rhombohedral GeI3 [R-3], (2-1-19)-oriented surface / r2SCAN+rVV10 / E_surf: 0.1 J m⁻²
tetragonal Ti2VIn [P4/mmm], (001)-oriented surface / DFT-PBEsol / E_surf: 1.6 J m⁻²
orthorhombic CaRh5As3 [Cmcm], (010)-oriented surface / DFT-r2SCAN (remark: perhaps lowered by a distortion) / E_surf: 1.2 J m⁻²
SC16 GaAs [Pa-3], (100)-oriented surface / DFT-r2SCAN / E_surf: 0.6 J m⁻²; vs expt.: GaAs (zinc-blende, F-43m): surface energy = 0.86 J/m² ((110) face)
hexagonal Li2Pd [P6/mmm], (30-31)-oriented surface / DFT-r2SCAN / E_surf: 0.8 J m⁻²
LaMgNi4 [F-43m], (110) surface / DFT-r2SCAN / E_surf: 1.4 J m⁻²
orthorhombic Ca2FeAlO5 [Ima2], (211)-oriented surface / DFT-r2SCAN / E_surf: 1.4 J m⁻²
Y4AuAl12 [Im-3m], (211) surface / DFT-r2SCAN / E_surf: 1.3 J m⁻²
monoclinic ordered CuAlTe0.5S1.5 [C2], (101)-oriented surface / DFT-r2SCAN / E_surf: 0.5 J m⁻²
hexagonal La3CuSnSe7 [P63], (0001)-oriented surface / DFT-r2SCAN (remark: may be polar) / E_surf: 0.6 J m⁻²
rutile SnO2 [P42/mnm], (100) surface / DFT-r2SCAN / E_surf: 1.5 J m⁻²
Zr2TiC2 [C2/m], (001) surface / DFT-r2SCAN / E_surf: 2.0 J m⁻²